We ran HSE06 on trigonal Ni<sub>2</sub>IrSb<sub>6</sub>(11-20) (space group #162) (6.6 Å thick layer) (remark: doubtful: it includes the strain energy of another functional's geometry) and found that its surface formation energy is 1.1 J/m^2. We ran r2SCAN+D3(BJ)-ATM+SOC on a freestanding sheet of hexagonal ordered InSe<sub>0.5</sub>S<sub>0.5</sub> (space group #186) (1-layer) and found that its cleavage energy is 0.2 J/m^2. We ran r²SCAN on hexagonal Al<sub>3</sub>Rh(0001) (space group #194) (7.7 Å thick layer) and found that its mean NN distance is 2.499 angstrom, its film thickness (nucleus to nucleus) is 6.310 angstrom and its shortest interatomic distance is 2.465 angstrom. We ran r²SCAN on a neutral Sc vacancy (site 2 of 4) in Sc3ZrO (space group Cm) (30-atom cell, from the pure elements) and found that its defect formation energy is 2.3 eV. When Ge substituting for As (next to 4 Al) in monoclinic ordered Ga<sub>0.6</sub>Al<sub>0.4</sub>As<sub>0.6</sub>Sb<sub>0.4</sub> (space group #5) (sublattice concentration 1/9) is calculated with LDA (remark: doubtful: it includes the strain energy of another functional's geometry), the energy of substitution is 1.3 eV. When orthorhombic SnAuCa<sub>4</sub>N<sub>2</sub>(010) (space group #38) (3.5 Å thick layer) is calculated with HSEsol (remark: doubtful: the cells may differ in a second way, such as a distortion that only some of them made, so their differences needn't come from the stated change), the density of states N(E) averaged over approximately E<sub>F</sub> ± 0.2 eV is 0.268 states/eV per atom. When tetragonal La<sub>2</sub>Sb(101) (space group #129) (8.2 Å thick layer) is calculated with HSE06, the density of states N(E) averaged over approximately E<sub>F</sub> ± 0.2 eV is 0.860 states/eV per atom. When triclinic PdNb<sub>2</sub>S<sub>4</sub> (space group #2) is calculated with HSE06, the density of states N(E) averaged over approximately E<sub>F</sub> ± 0.4 eV is 0.356 states/eV per atom. We ran PBEsol on tetragonal YLa<sub>2</sub>Sb<sub>2</sub> (space group #127) and found that its ΔE<sub>f</sub> is -1.1 eV atom⁻¹. We ran HSE06 on monoclinic FeAs<sub>4</sub>(110) (space group #12) (10.5 Å thick layer) (remark: doubtful: it includes the strain energy of another functional's geometry) and found that its surface formation energy is 1.5 J/m^2. When monoclinic ordered Mg<sub>0.5</sub>Hg<sub>0.5</sub>S(010) (space group #8) (7.6 Å thick layer) is calculated with WC, the electron affinity (EA) is 3.9 eV. We ran LDA on Mg4ZnSe5 (space group R3m) (remark: doubtful: it includes the strain energy of another functional's geometry) and found that its ΔE<sub>f</sub> is -1.1 eV atom⁻¹. When Ge substituting for As in monoclinic Cd<sub>3</sub>AsI<sub>3</sub> (space group #6) (sublattice concentration 1/4) is calculated with r²SCAN, the calculated maximum bandgap in the neighbourhood of the Fermi energy is 0.515 eV. We ran PBEsol on a neutral Ga-on-Al antisite (site 1 of 2) in orthorhombic ordered Ga<sub>0.5</sub>Al<sub>0.5</sub>Sb (space group #21) (pure-element reservoirs, 24-atom supercell) and found that its defect formation energy is 0.0 eV. We ran vdW-DF-cx on monoclinic NiIrCa (space group #12) and found that its density of states N(E) averaged over approximately E<sub>F</sub> ± 0.4 eV is 0.764 states/eV per atom. We ran HSE12s on Sn substituting for Nb in Mg2ScNbO6 (space group R3) (1 in 4) (remark: doubtful: the run may have ended in a false, metastable or unconverged electronic or spin state) and found that its calculated maximum bandgap in the neighbourhood of the Fermi energy is 5.306 eV, its calculated gap between the highest occupied and lowest unoccupied levels is 0.000 eV and its highest spin magnetic moment among all atomic sites is 0.236 μ_B.